Calculated properties

polar orthorhombic (Pca21) ZrO2 with Ge on 6.25% of the cation sites, (001) film at -1% biaxial strain, one quasi-random Zr30Ge2O64 cell, single domain, axis 1 the long one and 3 along the polarization as counted from fluorite by DFT (PBEsol) (remark: not checked against measurements) → e33 -1.49 C/m², e31 -1.68 C/m², e32 -2.06 C/m², e15 -0.24 C/m², e24 0.97 C/m²
bare Ru(0001) slab, reaction Hf(OtBu)4 → C16H35HfO4* + H* (by C-H scission; Hf(OtBu)4 = tetrakis(tert-butoxo)hafnium) at a full inhibitor layer of pyridine (bound by pyridine → pyridine*; 2.5 per nm²), less one molecule per cell,, A = 1.57 nm² per cell by r2SCAN+rVV10 (remark: not checked against measurements) → ΔETS (vs. separated reactants) -0.51 eV, ΔE‡ (from the adsorbed state) 0.65 eV, inhibitor-induced shift in transition-state energy (inhibited minus uninhibited surface, each at its best site) 1.81 eV, ΔE_rxn (separated reactants → adsorbed products) -1.47 eV
gas-phase ion-pair formation e⁻ + GeMe(NMe2) → GeMe⁺ + NMe2⁻ + e⁻ by ωB97M-V//ωB97X-D3(BJ) (remark: not checked against measurements) → minimum energy thermochemically required for the reaction at 0 K 9.67 eV
the reaction SiCl2CH3* → CH3* + SiCl2* on Si-terminated tetragonal WSi2(112) by optB88-vdW//rev-vdW-DF2 (remark: the same calculation in rev-vdW-DF2 missed its lab check; only an estimate, as no saddle converged) → activation barrier relative to the adsorbed reactant 1.14 eV
SiGe (F-43m), recoiling Ge atom, bonded to 4 Si, 144-atom cell at 0 K, kicked along [0.17 -1 0.01], 48° from pointing at a bonded neighbour, on a line that passes 1.6 Å from the Si atom 4.3 Å ahead by r2SCAN molecular dynamics → greatest distance of the primary recoil atom from its original site for an initial kinetic energy of 6.91 eV 1.66 Å, greatest distance of the primary recoil atom from its original site for an initial kinetic energy of 8.29 eV 2.05 Å, greatest distance of the primary recoil atom from its original site for an initial kinetic energy of 9.95 eV 2.68 Å, greatest distance of the primary recoil atom from its original site for an initial kinetic energy of 11.9 eV 3.19 Å, greatest distance of the primary recoil atom from its original site for an initial kinetic energy of 14.3 eV 3.55 Å, greatest distance of the primary recoil atom from its original site for an initial kinetic energy of 17.2 eV 3.79 Å
amorphous In-Zn oxide (In:Zn = 2:1), defect-free, quenched sample 1 by LAK ΔSCF on r2SCAN geometries (remark: such values missed their lab check; a learned potential made the glass) → change in the average core-level separation Eb(O 1s) − Eb(In 3d) compared with the In2O3 crystal -0.17 eV, change in the average core-level separation Eb(O 1s) − Eb(Zn 2p) compared with the ZnO crystal -0.58 eV
ClF3 on amorphous HfO2 with 6.7 OH/nm², coverage 0.84 per nm², reacted: split into FCl (unbound) and 2 × F (on Hf), 2 Cl-F bonds opened by HSE06-D3//r2SCAN+rVV10 (remark: not checked against measurements; one small patch, and a learned potential made the glass; other products may be lower) → reactive adsorption energy relative to the gas-phase molecule (negative = exothermic) -3.18 eV
4H-SiC (P63mc), Be on Si's site, 4H polytype, hexagonal (h) Si site, charge -2 by hybrid DFT (HSE06) → nearest-neighbor Be–C distance (3 C atoms) 1.89 Å, Be–C bond-stretching force constant (3 nearest C neighbours) 3.1 eV/Å², d(Be–C) for the 4th nearest C atom 1.91 Å, k_stretch(Be–C) for the 4th nearest C 2.6 eV/Å²
H-covered Si(001)-2×1, strained by +3.0% in its plane, reaction Si2H6(g) + H* → SiH3* + SiH4(g) (exchange with a surface group; the molecule's Si atom gives one of its own H atoms to the leaving group, and takes the surface's) at a surface Si atom, 2.51 nm² cell by ωB97M-V//r2SCAN+rVV10 with a CCSD(T) cluster correction (remark: not checked against measurements) → binding energy before reaction (negative if bound) -0.50 eV, net reaction energy including product desorption, from separated reactants to separated products -0.34 eV, reaction energy ΔE, separated reactants → adsorbed products (before desorption) -0.63 eV, E_des of the gaseous product 0.29 eV
Mo(110) with adsorbed NHN by rev-vdW-DF2 (remark: this method missed its lab check) → formation energy relative to NH3(g) and H2(g) -0.25 eV
fcc Rh(100) roughened by 0.25 monolayer of its own atoms on random lattice sites, mean of 2 samples, 116 Å² surface cell by r2SCAN + Boltzmann transport (remark: this method missed its lab check) → 1 − p, with p the Fuchs specularity parameter (0 for specular reflection) 0.771, thickness-normalised excess resistivity Δρ·d for one surface of a thick film 5.13 μΩ cm nm
CoSi (P2_13, #198), freestanding 1.75 nm thick membrane with (100) surface orientation, made, 32 atomic layers thick, both Co/Si surface layers 0.87 Å above the subsurface Co/Si layer as cut by DFT (r2SCAN) (remark: this method missed its lab check on elements' work functions; magnetic here, unlike the bulk, perhaps spuriously) → work function 4.51 eV
4-atom cluster of tin on an α-cristobalite SiO2(101) slab terminated with 4.9 single silanols nm⁻², most stable three-dimensional or standing geometry by r2SCAN+rVV10 → shortest Sn-Sn distance in the cluster 2.79 Å, closest contact with a surface O atom 2.40 Å, Σq_Bader over the cluster atoms 0.12 e, net spin magnetisation of the cluster by Hirshfeld partitioning 0.0 μ_B, binding energy of the cluster to the surface, relative to the free cluster in the same frozen geometry (positive if bound) 0.80 eV
an isolated pair of neutral As and W atoms, lowest electronic state found, spin-unrestricted by scalar-relativistic Hartree-Fock (remark: unlike r2SCAN's) → difference between the numbers of majority- and minority-spin electrons at 1.2 Å 3, difference between the numbers of majority- and minority-spin electrons at 1.3 Å 5, difference between the numbers of majority- and minority-spin electrons at 1.4 Å 5
In-Ga-Zn oxide (amorphous, 1:3:6 metal atomic ratio), Ga atom (neighbours O at 1.79, 1.89 and 1.90 Å; H at 1.62 Å; nearest metal Zn at 3.10 Å; 1.62 Å from the defect) at an O vacancy holding two H (charge 0; as two H on metals; the missing O was bonded to 1 Ga and 3 Zn; nearest metals Ga at 1.9 Å, Zn at 2.0 Å, Zn at 2.0 Å, Zn at 2.3 Å and Ga at 3.4 Å) by DFT (r2SCAN) (remark: not checked against measurements; a learned potential made the glass; with the core hole its sign may differ) → initial-state contribution to the Ga 1s binding energy shift from the average over Ga atoms in the defect-free film 0.28 eV, Ga 1s BE shift (initial state only, same atom, defective minus pristine) 0.28 eV
polar orthorhombic (Pca21) ZrO2 with Sn on 6.25% of the cation sites and uncompensated vacancies on 1.56% of the O sites, stress-free, one quasi-random Zr30Sn2O63 cell, uniform polarization reversal through the tetragonal structure by DFT (LDA) (remark: not checked against measurements) → polarisation switching barrier 37.3 meV per formula unit, energy difference between the reversed and initial states at fixed dopant positions 27.4 meV per formula unit, half of the polarisation reversal 2P_s along the c-axis 50.7 μC/cm²